Computed values

| compound | case | method | remark | α_iso (static, electronic) [Å^3] |
|---|---|---|---|---|
| gaseous BCl2I | name: dichloroiodoborane | ωB97M-V without VV10//ωB97X-D3(BJ) | not checked against measurements | 11.3 |
| gaseous SnOCl | name: chlorooxotin | ωB97M-V without VV10//ωB97X-D3(BJ) | not checked against measurements | 8.74 |
| gaseous PtH2 | name: platinum dihydride | ωB97M-V without VV10//ωB97X-D3(BJ) | not checked against measurements | 5.80 |
| gaseous Hf(EtCp)(NMe2) | name: (dimethylamido)(ethylcyclopentadienyl)hafnium | ωB97M-V without VV10//ωB97X-D3(BJ) | not checked against measurements; spin-contaminated | 25.8 |
| gaseous AlMe2Cl | name: chlorodimethylaluminium (DMAC) | ωB97M-V without VV10//ωB97X-D3(BJ) | not checked against measurements | 9.73 |
| gaseous SCl2 | name: sulfur dichloride | ωB97M-V without VV10//ωB97X-D3(BJ) | not checked against measurements | 7.68 |
| gaseous SnH3(SMe) | name: trihydrido(methanethiolato)tin | ωB97M-V without VV10//ωB97X-D3(BJ) | not checked against measurements | 11.4 |
| gaseous Ge(OMe)4 | name: tetramethoxygermane | ωB97M-V without VV10//ωB97X-D3(BJ) | not checked against measurements | 14.0 |
| gaseous PH2(OiPr) | name: isopropoxyphosphine | ωB97M-V without VV10//ωB97X-D3(BJ) | not checked against measurements | 10.4 |
| gaseous Se2 | name: diselenium | ωB97M-V without VV10//ωB97X-D3(BJ) | not checked against measurements | 8.44 |
| gaseous CuCl | name: copper monochloride | ωB97M-V without VV10//ωB97X-D3(BJ) | not checked against measurements | 5.59 |
| gaseous SnF2(OH)2 | name: difluorodihydroxotin | ωB97M-V without VV10//ωB97X-D3(BJ) | not checked against measurements | 6.37 |